First-principles data

| Formula | Case | Method | Remark | Bader charge of the attacked Zr [e] | Bader charge of the leaving O [e] | Bader charge of the molecule's attacking H [e] | Bader charge of the transferred H [e] |
|---|---|---|---|---|---|---|---|
| amorphous ZrO2 | reaction Zr-O + H2 → Zr-H + H-O of one molecule with one Zr-O bond, at one 2.01 Å bond picked for a low transition state, with the attacked Zr bonded to 7 O, and the leaving O to 2 Zr at an angle of 150° to the bond, with the molecule beside it, before it reacts | r2SCAN+rVV10 | a learned potential made the glass | 2.67 | -1.23 | -0.03 | 0.00 |